First-principles data

r2SCAN+U run on monoclinic Mn2HF3 (space group P2/m) finished: incompressibility = 80 GPa
DFT-r2SCAN run on V2C (space group P-3m1), (0001) surface finished: electron work function = 4.77 eV
PBEsol, with the gap widened to HSE06's run on GaSe (space group P-6m2) finished: optical dielectric constant ε∞ with the gap opened to match HSE06 = 7.0, static dielectric constant with the band gap corrected to the HSE06 value = 9.5
DFT-r2SCAN run on tetragonal Mo5Si3 (space group I4/mcm) finished: electrical resistivity at 300 K = 44.0 uOhm cm [observed: resistivity = 45.9 μΩ cm (tetragonal T1)]